Simulation summary

Formula & Symmetry & System & Method & Remark & Result \\
\hline
Ca-Mg-Pd compound CaMgPd & - & slab cut parallel to the (100) plane, roughly 14 Å in thickness, outermost Mg sites occupied by Cd & GGA-PBEsol & - & near-Fermi-level density of states (DOS, window half-width ≈ 0.2 eV) 0.405 states/eV per atom \\
orthorhombic BaZnO2 (barium zinc oxide) & Cmcm, orthorhombic & neutral Zn vacancy, 32-atom simulation cell, with respect to the elemental phases & GGA-PBEsol & doubtful & formation energy E_f 4.41 eV \\
triclinic Ca-Au-Sn compound Ca3Au8Sn3 & P-1, triclinic & neutral Ca vacancy (next to 11 Au and 5 Sn), 28-atom simulation cell, with respect to the elemental phases & r²SCAN & - & formation energy E_f 3.19 eV \\
Sr2MgZn & P4/mmm & (110) surface, 11.0 Å film & rMS-RPBEl & - & work function φ 2.47 eV \\
monoclinic Nb-Rh compound NbRh & P2/m, monoclinic & Ti substitutional on Nb (site 1 of 2), 1/12 substitution & r²SCAN+SOC & doubtful: it includes the strain energy of another functional's geometry & substitution energy E_sub -0.79 eV \\
tetragonal Ir2YLaP2O2 & P4mm, tetragonal & Se substitutional on P (site 1 of 2), 1/8 substitution & r²SCAN+SOC & - & substitution energy E_sub 1.03 eV \\
TaWReS6 & Cm & sheet, 3 layers & HSE06+D3(BJ) & - & theoretical bandgap 1.25 eV \\
tetragonal Ti-Co-Cu compound TiCoCu2 & P4/mmm, tetragonal & - & HSE & - & near-Fermi-level density of states (DOS, window half-width ≈ 0.4 eV) 0.726 states/eV per atom \\
ScCoFeGe2 & I-4m2 & - & GGA-PBEsol & without LO-TO splitting & highest phonon wavenumber at q = 0 (without LO–TO splitting) 347 1/cm \\
monoclinic CdCu2GeSSe3 (010) & Cm, monoclinic & slab thickness = 8.0 Å & r²SCAN & - & surface energy 0.53 J/m^2 \\
D022 Pd3Nb & - & Na substitutional on Pd (site 1 of 2), 1/27 substitution & r²SCAN+SOC & - & substitution energy E_sub 2.08 eV \\
tetragonal SrHfO3 & I4/mcm & In substituting for Sr, 1 in 8 & MACE-MPA-0 (machine-learned potential) & - & substitution energy E_sub 4.78 eV \\
NbV2Ga2 & - & (001) film, about 10 Å thick ({110} on the underlying tetragonal axes) & HSE12s & - & theoretical bandgap 0.00 eV \\
tetragonal ZnPtC4N4 & P42/mcm, tetragonal & Ge substitutional on C, 1/16 substitution & DD-RSH-CAM & - & theoretical largest energy gap near the Fermi level 5.870 eV; theoretical occupied-unoccupied gap 5.870 eV \\
tetragonal V2AuCuAg4Te8 & I-4m2, tetragonal & - & r²SCAN & - & energy at which optical absorption first reaches 10 per micrometre 1.327 eV; optical reflectance for 589 nm light 32.87 %; RI at 589 nm 2.658; absorption index k at 589 nm 1.567; RI at 193 nm 1.957; absorption index k at 193 nm 1.644 \\
orthorhombic TaNb3S8 (tantalum niobium sulfide) & Immm, orthorhombic & - & GGA-PBEsol & - & near-Fermi-level density of states (DOS, window half-width ≈ 0.4 eV) 0.528 states/eV per atom; maximum zone-centre phonon frequency ω_max of the modelled cell 440.9 1/cm \\